Calculated properties

r2SCAN+D3(BJ)-ATM+SOC run on monoclinic AgAl (0 0 1) surface (P21/m, #11), 6.6 Å thick film (remark: doubtful) finished: work function = 4.27 eV
PBEsol run on ZrGe5N8 (I-4), neutral Ge vacancy (site 1 of 2), 28-atom cell, from the pure elements finished: formation energy = 7.91 eV
r²SCAN run on orthorhombic Sc4HfN5 (Immm, #71) finished: formation energy = -2.20 eV per atom
r²SCAN run on Sc6SiAs2Se3 (C2/m), neutral Se vacancy (site 2 of 2), 36-atom cell finished: mean outward shift of the defect site's first shell of neighbours = 0.022 Å, largest shift of a host atom = 0.040 Å